Computed values

r2SCAN+rVV10 predicts that a free-standing Hf₀.₅Zr₀.₅O₂ slab (parent phase: polar orthorhombic Pca21, orientation: (011), cation layers: 8) (1 O removed per 37 Å² on each side and 2 Cl added for each one removed, polar axis along [001], Hf and Zr on alternating planes, faces identified by the as-cut polarization) (remark: not checked against measurements; the film left that phase as it relaxed, and what it became depends on the search) has a change from the bulk in the spacing between cation layers 7 and 8 (counted from the polarization's positive face) of -13.4 %.

r2SCAN+rVV10 predicts that a freestanding polar orthorhombic (Pmn2_1) HfO₂ (101) slab with 8 cation layers (3.4 × 5.1 × 3.8 Å cell setting, bare surfaces identified by the as-cleaved polarization direction) (remark: this method missed its lab check; the film left that phase as it relaxed, and what it became depends on the search) has a change from the bulk in the spacing between cation layers 7 and 8 (counted from the polarization's positive face) of 0.0 %.

r2SCAN+rVV10 gives a free-standing (011) film of 8 cation layers cut from polar orthorhombic (Pca21) ZrO2 (polar axis c, at +3% biaxial strain, bare, faces named by its polarization as cut) (remark: this method missed its lab check; the film left that phase as it relaxed, and what it became depends on the search) a change from the bulk in the spacing between cation layers 7 and 8 (counted from the polarization's positive face) of -41.3 %.